Cd5SSe3Te (space group Imm2, orthorhombic); Stillinger-Weber (force field); lowest ω_opt(Γ) (< 0 if imaginary) 50.72 1/cm
MgPt2 (space group P-62m, hexagonal); OFR2; near-Fermi-level density of states (DOS, window half-width ≈ 0.2 eV) 0.454 states/eV per atom